Simulation summary

Na2Li3NiF8 [C2/m] by r2SCAN -> highest spin magnetic moment among all atomic sites 0.990 μ_B
CaMgF4 [Cmmm], [100] axis strained uniaxially by +2.4% by PBEsol -> calculated min. direct gap 6.687 eV